Calculated properties

- Ni<sub>2</sub>AgSb (#225): BEEF-vdW formation energy per atom 0.0 eV/atom
- RuRhZnSn (#216): PET-OMat-S (machine-learned potential) (remark: without LO-TO splitting) maximum zone-center phonon frequency (no LO-TO splitting) 197 cm⁻¹